DFT results

At the transition-state theory on rev-vdW-DF2//r2SCAN+rVV10 level, bis(ethylcyclopentadienyl)ruthenium adsorbed on a full inhibitor layer of acetylacetone (enol) (bound by Hacac → C5H7O2* + ½ H2; 2.7 per nm²) on pristine Cu(111) (supercell area 1.48 nm², p_gas = 10 Pa) (remark: not checked against measurements; with estimated vibrations) shows a log10 of the equilibrium site occupancy (fraction of sites) by the intact molecule at 250 °C, neglecting reactions of -9.3. According to r2SCAN+rVV10, Pca2₁ Hf0.5Zr0.5O2:N (3.12% anion-site substitution, 1.56% of O sites vacant for charge compensation) ((001) film, biaxial strain ε = 0%, one quasi-random cation arrangement in a Hf16Zr16O61N2 cell) (remark: not checked against measurements) has an a-axis lattice constant of 5.247 Å, a cell parameter b of 5.042 Å and a lattice constant c of 5.082 Å. According to GGA-PBEsol, the band of the Si-H stretch of SiH bonded to three Si (one mode per cell) at the reacting site before the step Si-H* + HfCl4 → Si-Cl* + HfHCl3 on Si(100)-(2×1), with one H on each dimer atom (1.2 nm² cell) has a harmonic wavenumber of 2095 1/cm. According to transition-state theory on PBEsol, a single Rh adatom at an A-type step on Rh(111) with In in every other edge site (remark: the same calculation in r2SCAN+rVV10 missed its lab check on barriers; the added element's arrangement is assumed; only a scale, as the barrier is under 3 kT) has a single-path rate of terrace migration by hopping at 400 °C of 1.4e+11 s⁻¹.